According to r²SCAN-D4//ωB97X-D3(BJ), the gas-phase dissociative ionization e⁻ + BMe2(AsH3) → BMe2 + AsH3⁺ + 2 e⁻ (remark: not checked against measurements; the neutral has a lower form) has a thermochemical reaction threshold ΔE(0 K) of 10.27 eV.
According to ωB97M-V//ωB97X-D3(BJ), the gas-phase dissociative ionization e⁻ + GeF(NH2)2 → Ge(NH2)2⁺ + F + 2 e⁻ (remark: not checked against measurements) has a thermochemical reaction threshold ΔE(0 K) of 11.90 eV.
According to PBE0-D3(BJ)//ωB97X-D3(BJ), the gas-phase dissociative ionization e⁻ + HfS2 → HfS + S⁺ + 2 e⁻ (remark: not checked against measurements) has a thermochemical reaction threshold ΔE(0 K) of 15.12 eV.
At the B2GP-PLYP-D3(BJ)//ωB97X-D3(BJ) level, the gas-phase dissociative electron attachment e⁻ + AlMe2(CH2Ph) → AlMe2 + CH2Ph⁻ (remark: not checked against measurements) shows a thermochemical reaction threshold ΔE(0 K) of 2.18 eV.
According to r²SCAN-D4//ωB97X-D3(BJ), the gas-phase ion-pair formation e⁻ + MgMeCl → MgMe⁺ + Cl⁻ + e⁻ (remark: not checked against measurements) has a thermochemical reaction threshold ΔE(0 K) of 8.00 eV.
At the r²SCAN-D4//ωB97X-D3(BJ) level, the gas-phase dissociative electron attachment e⁻ + Te(vinyl) → Te + C2H3⁻ (remark: not checked against measurements) shows a thermochemical reaction threshold ΔE(0 K) of 2.11 eV.
At the CCSD(T)//ωB97X-D3(BJ) level, the gas-phase dissociative ionization e⁻ + HNiPr2 → NiPr2 + H⁺ + 2 e⁻ (parent molecule: diisopropylamine) shows a thermochemical reaction threshold ΔE(0 K) of 17.58 eV.
According to CCSD(T)//ωB97X-D3(BJ), the Mn(OH)⁺ + OH⁻ channel in the electron-impact ion-pair dissociation of gas-phase Mn(OH)₂ (remark: not checked against measurements) has a thermochemical reaction threshold ΔE(0 K) of 10.18 eV.
At the CCSD(T)//ωB97X-D3(BJ) level, the gas-phase ion-pair formation e⁻ + Sn(NH2) → Sn⁺ + NH2⁻ + e⁻ (remark: not checked against measurements) shows a thermochemical reaction threshold ΔE(0 K) of 9.42 eV.
According to ωB97M-V//ωB97X-D3(BJ), the electron-attachment-induced cleavage of vapor-phase InH₂F into neutral InHF and the atomic hydrogen anion (remark: not checked against measurements) has a thermochemical reaction threshold ΔE(0 K) of 2.20 eV.
According to ωB97M-V//ωB97X-D3(BJ), the gas-phase dissociative ionization e⁻ + SiMe2(vinyl) → SiMe(vinyl)⁺ + CH3 + 2 e⁻ (remark: not checked against measurements) has a thermochemical reaction threshold ΔE(0 K) of 10.24 eV.
At the CCSD(T)//ωB97X-D3(BJ) level, dissociative ionization of gaseous CoO(OH)₂ to CoO(OH)⁺ + OH + 2e⁻ by electron impact (remark: not checked against measurements; some of this molecule's thresholds have a large triples correction; a ground state's spin is unsure) shows a thermochemical reaction threshold ΔE(0 K) of 13.10 eV.